Simulation summary

Si-H bond cleavage in Si(GeH₃)(SiH₃)₂-H (SiGe cluster model) by aqueous HF₂⁻, 3 extra explicit H2O, [etchant] = 1 M, associative alternative to the lowest pathway found by ωB97M-V/C-PCM//B3LYP-D4 (remark: this method missed its lab check) => Gibbs energy of activation at 25 °C taken as the largest increase from the reactants or any preceding minimum 117.3 kJ/mol